First-principles data

With MS2, we obtain for a 2D form of BiSbS3 (remark: doubtful: it includes the strain energy of another functional's geometry) a formation energy per atom of -0.28 eV/atom.

In experiments on MgSe (phase not stated), the formation enthalpy is -272.9 kJ/mol. With rSCAN, we obtain for NiAs-type magnesium selenide (space group P63/mmc) a formation energy per atom of -1.45 eV/atom.